Calculated properties

Ti2VMoN2 (Imm2) was studied in HSE06, where its formation energy per atom equals -0.99 eV/atom. AgScZr2 (No. 99) was studied in AM05, where its formation energy per atom equals -0.11 eV/atom.